{"compound": "adsorbed TiF₄ on clean TiN(100)", "system": "coverage 0.86 per nm², intact", "method": "rev-vdW-DF2", "shortest Ti(adsorbate)-N(surface) bond length [Å]": 1.88}